Simulation summary

Within r2SCAN+rVV10, La2SnBi6 (C2/m) is found to have an elastic modulus c11 of 49.6 GPa, an elastic modulus c12 of 30.9 GPa, an elastic modulus c13 of 23.0 GPa, an elastic modulus c22 of 72.1 GPa, an elastic modulus c23 of 43.5 GPa and an elastic modulus c33 of 71.2 GPa.
HfNi2Zn (Fm-3m) was studied in r²SCAN, where its elastic modulus c11 equals 210 GPa, its elastic modulus c12 equals 150 GPa and its elastic modulus c44 equals 75.4 GPa.
yttrium oxytungstate (Y2WO6) (P212121) was studied in r²SCAN, where its elastic modulus c11 equals 249 GPa, its elastic modulus c12 equals 105 GPa, its elastic modulus c13 equals 109 GPa, its elastic modulus c22 equals 242 GPa, its elastic modulus c23 equals 95.4 GPa and its elastic modulus c33 equals 226 GPa.
Mg4RhSn2 (Cmmm) was studied in r²SCAN, where its elastic modulus c11 equals 84.9 GPa, its elastic modulus c12 equals 53.5 GPa, its elastic modulus c13 equals 47.3 GPa, its elastic modulus c22 equals 112 GPa, its elastic modulus c23 equals 44.9 GPa and its elastic modulus c33 equals 115 GPa.